Formula & Space group & Case & Method & Remark & Result \\
\hline
GaN & - & (As$_{\mathrm{N}}$ + H$_{\mathrm{i}}$) complex, most favourable atomic arrangement for each defect charge & HSE & not checked against measurements & lowest principal value of the elastic dipole (positive if it expands the crystal) (charge +1, Fermi level at the valence band top) 20.6 eV; middle principal value of the elastic dipole (positive if it expands the crystal) (charge +1, Fermi level at the valence band top) 29.0 eV; highest principal value of the elastic dipole (positive if it expands the crystal) (charge +1, Fermi level at the valence band top) 34.0 eV \\
monoclinic HfO$_2$ & P2$_1$/c, monoclinic & point defect Fe$_{\mathrm{Hf}}$, most favourable atomic arrangement for each defect charge & r²SCAN & the spin is unsure; the supercell may bias an open shell's anisotropy; not checked against measurements & lowest principal value of the elastic dipole (positive if it expands the crystal) (charge 0) -10.2 eV; middle principal value of the elastic dipole (positive if it expands the crystal) (charge 0) -4.4 eV; highest principal value of the elastic dipole (positive if it expands the crystal) (charge 0) 0.3 eV \\
monoclinic HfZrO$_4$ & Pc, monoclinic & (Al$_{\mathrm{Hf}}$ + N$_{\mathrm{O}}$) complex, ordered alloy, ground-state structure in each charge state & HSE & the supercell may bias an open shell's anisotropy; not checked against measurements & lowest principal value of the elastic dipole (positive if it expands the crystal) (charge +1, Fermi level at the valence band top) 0.9 eV; middle principal value of the elastic dipole (positive if it expands the crystal) (charge +1, Fermi level at the valence band top) 2.0 eV; highest principal value of the elastic dipole (positive if it expands the crystal) (charge +1, Fermi level at the valence band top) 4.1 eV \\
4H-SiC & - & point defect Ar$_{\mathrm{i}}$, at the lowest point of the migration energy curve & r²SCAN & not checked against measurements & lowest principal value of the elastic dipole (positive if it expands the crystal) (charge 0) 15.8 eV; middle principal value of the elastic dipole (positive if it expands the crystal) (charge 0) 15.8 eV; highest principal value of the elastic dipole (positive if it expands the crystal) (charge 0) 53.4 eV \\
cubic C & Fd$\bar{3}$m, cubic & (N$_{\mathrm{C}}$ + H$_{\mathrm{i}}$) complex, most favourable atomic arrangement for each defect charge & r²SCAN & - & lowest principal value of the elastic dipole (positive if it expands the crystal) (charge +1, Fermi level at the valence band top) 2.2 eV; middle principal value of the elastic dipole (positive if it expands the crystal) (charge +1, Fermi level at the valence band top) 2.2 eV; highest principal value of the elastic dipole (positive if it expands the crystal) (charge +1, Fermi level at the valence band top) 34.9 eV \\
beta-Si$_3$N$_4$ & P6$_3$/m, hexagonal & (B$_{\mathrm{Si}}$ + Si$_{\mathrm{N}}$) complex, most favourable atomic arrangement for each defect charge & DD-r2SCAN & the supercell may bias an open shell's anisotropy; not checked against measurements & lowest principal value of the elastic dipole (positive if it expands the crystal) (charge +1, Fermi level at the valence band top) -11.8 eV; middle principal value of the elastic dipole (positive if it expands the crystal) (charge +1, Fermi level at the valence band top) 19.0 eV; highest principal value of the elastic dipole (positive if it expands the crystal) (charge +1, Fermi level at the valence band top) 22.8 eV \\
beta-Ga2O3 & C2/m & Bi on Ga's site, in its lowest form at each charge & r²SCAN & not checked against measurements & lowest principal value of the elastic dipole (positive if it expands the crystal) (charge +2, Fermi level at the valence band top) 9.5 eV; middle principal value of the elastic dipole (positive if it expands the crystal) (charge +2, Fermi level at the valence band top) 13.5 eV; highest principal value of the elastic dipole (positive if it expands the crystal) (charge +2, Fermi level at the valence band top) 14.7 eV \\
AlN & - & point defect Pt$_{\mathrm{Al}}$, most favourable atomic arrangement for each defect charge & DD-r2SCAN & not checked against measurements & lowest principal value of the elastic dipole (positive if it expands the crystal) (charge -1, Fermi level at the valence band top) 5.7 eV; middle principal value of the elastic dipole (positive if it expands the crystal) (charge -1, Fermi level at the valence band top) 13.8 eV; highest principal value of the elastic dipole (positive if it expands the crystal) (charge -1, Fermi level at the valence band top) 19.0 eV \\